Simulation summary

- amorphous InGaZnO4 of low density (5.24 g/cm³), O atom (bonded to 1 In, 1 Ga and 1 Zn; 2.76 Å from the defect) at an O vacancy holding one H (charge +1; as H on metal; the missing O was bonded to 1 In, 2 Ga and 1 Zn; nearest metals Ga at 2.0 Å, Ga at 2.0 Å, Zn at 2.1 Å, In at 2.4 Å and Zn at 3.7 Å): r²SCAN (remark: such values missed their lab check; a learned potential made the glass; the structure isn't a minimum in HSE06) ¹⁷O quadrupolar coupling constant C_Q -2.57 MHz, η (EFG) 0.60